{"compound": "InAl₂BSb₄", "space_group": "R3m", "system": "Be substituting for B (BeB), on 1 of 4 sublattice sites", "method": "LDA", "substitution energy [eV]": -1.84}
{"compound": "GeSi₅N₈", "space_group": "I4̄", "system": "B substituting for Si (BSi) (site 2 of 2), on 1 of 20 sublattice sites", "method": "r²SCAN", "remark": "doubtful: it includes the strain energy of another functional's geometry", "substitution energy [eV]": 3.32}
{"compound": "cubic BAs", "space_group": "F4̄3m", "system": "S substituting for As (SAs), on 1 of 16 sublattice sites", "method": "PET-OMat-S+D3(BJ) (machine-learned potential)", "substitution energy [eV]": 0.48}
{"compound": "TaMoS₄", "space_group": "P6̄m2", "system": "Y substituting for Ta (YTa), on 1 of 4 sublattice sites", "method": "PBE+D3(BJ)", "substitution energy [eV]": 0.69}